First-principles data

Q: What does rev-vdW-DF2 give for solid Rh(C12H21Si)(C5H11Si)2 (C12H21Si has SMILES Cc1c(C)c([Si](C)(C)C)[c-](C)c1C, C5H11Si has SMILES [CH-]=C[Si](C)(C)C) (molecular crystal, space group P212121, 4 formula units per primitive cell)?
A: The Rh-C bond length (avg.) is 2.207 Å, the closest intermolecular C···H contact is 2.50 Å, the intermolecular d_min(H···H) is 2.18 Å and the closest intermolecular Si···H contact is 3.27 Å.